DFT results

Formula, Space group, Functional, B_0 [GPa], expt.
uranyl selenite, P21/m, r²SCAN+rVV10, 35, -
LaIr2Si2, I4/mmm, r²SCAN, 156, -
NiAs-type barium oxide, P63/mmc, r²SCAN, 74, "BaO (rock salt, Fm-3m): bulk modulus = 73.97 GPa (296 K, adiabatic, Hill average of single-crystal constants, ultrasonic pulse)"
kermesite (antimony oxysulfide), -, r²SCAN+rVV10, 25, -
Cl14FeZr6, Cmce, r²SCAN+rVV10, 25, -
Ga5MgO8, F-43m, r²SCAN, 182, -
MgPt4Sc3, P4/mmm, r²SCAN, 144, -
Ba2Nb2TeO10, Pbca, r²SCAN, 82, -
CCuHf3, Cmcm, r²SCAN, 158, -
Ca2P, Fm-3m, r²SCAN+rVV10, 50, -
AsGeZr, P4/nmm, r²SCAN, 117, -
Ni5Pr, P6/mmm, r²SCAN, 153, -
Mg3O24P6Ti4, P-1, r²SCAN+U, 116, -
S8Sc6Ti, Fm-3m, r²SCAN, 96, -
SrAu2Te2, P-3m1, r²SCAN+rVV10, 43, -
InK2Na3O4, Pnnm, r²SCAN, 49, -
AuCu2Pt, Cmmm, r²SCAN, 188, -
Ir3VY2, R-3m, r²SCAN, 186, -
1H-AlCaSi, -, r²SCAN, 61, -
Ca2MgP2, Cmc21, r²SCAN, 53, -
In3Sc3Zn2, P-62m, r²SCAN, 76, -
CeO6Ti2, C2/c, r²SCAN, 148, -
Y5ScIn3, P-62m, r²SCAN, 58, -
Sb4Sr3Zn2, C2/m, r²SCAN+rVV10, 42, -
AlNi2Sc2, Immm, r²SCAN, 117, -
LaO6SbZr, P312, r²SCAN, 137, -
lithium tetraiodoindate, P21/c, r²SCAN+rVV10, 12, -
LaBiS, P4/nmm, r²SCAN+rVV10, 69, -
AgBi2O4, P4/ncc, r²SCAN, 43, -
Nb2Ni7, C2/m, r²SCAN, 236, -
Ga2IrNi, P4/mmm, r²SCAN, 205, -
C4H12F3FeN2O4S, P-1, r²SCAN+rVV10, 30, -